Calculated properties

With PET-OMat-S (machine-learned potential), we obtain for Mo2STe3 (space group Pmn21) (remark: doubtful: it includes the strain energy of another functional's geometry) an E$_{form}$ of -0.40 eV atom⁻¹.